Computed values

Task: estimate the r2SCAN result for a bromine atom occupying a tellurium lattice site in zinc-blende beryllium telluride (1 of 27 replaced).
Answer: calculated max. energy gap near EF 2.231 eV and calculated energy separation between the highest filled and lowest empty states 0.000 eV
When undoped BeTe (F-43m) is measured, the band gap is 2.8 eV.

Q: What does vdW-DF-cx give for AlInB6N6P2 (C2) (remark: doubtful)?
A: The CBM effective mass is 0.74 m_0.